First-principles data

Crystal, Theory, Remark, Segregation energy from the same defect in bulk IrAl (negative if bound) [eV]
diffusion of the pair of substitutional Sn and a vacancy on Al sites along the Σ3 (112)[1-10] symmetric tilt grain boundary in CsCl-type IrAl, DFT-PBEsol, not checked against measurements, -0.92